Σ = 3 [1-10] (441)//(225) asymmetrical tilt boundary in NaCl-type MgO; HSE06 (remark: not checked against measurements); grain boundary energy 1.732 J/m^2
the Σ15 (5-12)[11-2] symmetric tilt grain boundary in fcc Rh; r²SCAN (remark: this method missed its lab check); grain boundary energy 1.538 J/m^2; V_exc per unit area 0.33 Å
asymmetric 41.0° grain boundary (1 -11 7)/(3 -3 1) (Σ57) in CsCl-type NiAl; RPBE (remark: not checked against measurements); grain boundary energy 1.16 J/m^2
WC(33-61) twin GB (WC prototype); RPBE (remark: not checked against measurements); grain boundary energy 3.968 J/m^2
Σ11 (110) twist grain boundary in bcc Mo; GGA-PBEsol (remark: the same calculation in r2SCAN missed its lab check); grain boundary energy 1.064 J/m^2
asymmetric 44.4° grain boundary (1 -11 5)/(-1 -1 1) (Σ21) in fluorite PtAl2; RPBE (remark: not checked against measurements); grain boundary energy 0.78 J/m^2
Σ3 (55-1)/(117)[1-10] asymmetric tilt grain boundary in CsCl-type RuAl; GGA-PBEsol (remark: not checked against measurements); grain boundary energy 1.419 J/m^2
Σ39 (752)[-111] symmetric tilt grain boundary in fcc Ir; RPBE (remark: the same calculation in r2SCAN missed its lab check); grain boundary energy 1.670 J/m^2
(104)[010] symmetric tilt boundary of C11b-WSi2; RPBE (remark: not checked against measurements); grain boundary energy 1.649 J/m^2
Σ59 (553)[1-10] symmetric tilt grain boundary in rock-salt ZrN; GGA-PBEsol (remark: not checked against measurements); grain boundary energy 2.450 J/m^2
the asymmetric 35.4° grain boundary (1 -4 1)/(-11 -4 5) (Σ27) in fcc Cu; r²SCAN (remark: not checked against measurements); grain boundary energy 1.03 J/m^2
Σ3 (11-1)//(-1-15) asymmetric [1-10] tilt grain boundary in cubic diamond Ge; GGA-PBEsol (remark: not checked against measurements; may depend on the cell's size); grain boundary energy 0.523 J/m^2
the Σ75 (7-51)[11-2] symmetric tilt grain boundary in fcc Al; r²SCAN (remark: this method missed its lab check); grain boundary energy 0.559 J/m^2; V_exc per unit area 0.31 Å
Σ5 (310)[001] symmetric tilt grain boundary in bcc W; RPBE (remark: the same calculation in r2SCAN missed its lab check); grain boundary energy 2.120 J/m^2
Σ13 (0001) twist grain boundary in hcp Ru; r²SCAN (remark: this method missed its lab check); grain boundary energy 1.15 J/m^2; V_exc per unit area 0.13 Å
(210) TB in C54 TiSi2, with a the shortest axis and c the longest; GGA-PBEsol (remark: not checked against measurements); grain boundary energy 1.771 J/m^2